DFT results

When L10 NiFe (+0.5% (001) biaxial strain) is calculated with EAM (force field), the energy relative to the unstrained structure is 0.201 meV/atom and the average in-plane stress (tensile positive) is 0.549 GPa.

We ran non-SCC DFTB (tight binding) on SiO2 [P6222] (-3% uniaxial strain along [1-100]) and found that its energy relative to the unstrained structure is 4.403 meV/atom and its uniaxial stress (tension positive) is -3.510 GPa.

When InGa₂P₃ (indium gallium phosphide) [P3m1] (-1% [0001] uniaxial strain) is calculated with PET-OMat-S (machine-learned potential), the energy relative to the unstrained structure is 0.902 meV/atom and the uniaxial stress (tension positive) is -1.281 GPa.

When intermetallic CoCu₃ [Cmmm] (uniaxial [100] strain of +3%, laterally clamped) is calculated with SevenNet-0 (machine-learned potential), the energy relative to the unstrained structure is 6.129 meV/atom and the uniaxial stress (tension positive) is 5.269 GPa.